Simulation summary

GGA-PBEsol run on trigonal YbMgSn in P31m, No. 157, neutral Sn vacancy (next to 3 Mg and 6 Yb), relative to the pure elements, supercell of 27 atoms finished: formation energy E_f = 2.9 eV
PET-OMat-S (machine-learned potential) run on V5Co in Cmmm finished: polycrystalline shear modulus in the Voigt-Reuss-Hill approximation = 51.67 GPa, aggregate Young's modulus Y (VRH) = 142.0 GPa, Poisson's ratio νH in the Hill approximation = 0.374, longitudinal wave speed cL in a polycrystal = 6.163 km/s, S-wave velocity of the polycrystalline material = 2.761 km/s, ΘD (elastic) = 396.3 K
r²SCAN+SOC run on tetragonal Ge3C2 in I-4m2, No. 119, In dopant on a Ge site (site 1 of 4), 16.7% In substitution finished: DOS within ~0.4 eV of EF = 0.156 states/eV per atom
PBEsol+D3(BJ) run on tetragonal LiO2Cl in P42/ncm, No. 138, nanosheet, 2-layer finished: conduction-band effective mass = 0.90 m₀